Calculated properties

Task: estimate the r²SCAN+rVV10 result for K2NiF4-type Ca2GeO4 (I4/mmm).
Answer: magnetic moment 0.00 μB per atom

Q: What does DFT-PBEsol give for BaHf2In2O12Rb3Sb (P3m1)?
A: The magnetic moment is 0.00 μB per atom.